DFT results

compound, case, functional, remark, E_a for permeation (highest transition state on the easiest route through the glass vs. the free gas) [eV], "diffusion energy barrier ΔE_diff (top of the easiest pathway through the glass, with the lowest-energy site as zero) [eV]"
amorphous SiO2, "one Kr atom, at one cell's bottleneck, in a ring of 9 Si and 9 O atoms, centred 2.18 Å from the nearest atom of the undisturbed glass, closest contact Kr to O 2.70 Å", rev-vdW-DF2 on r2SCAN+rVV10 geometries, not checked against measurements; a learned potential made the glass, 1.75, 2.11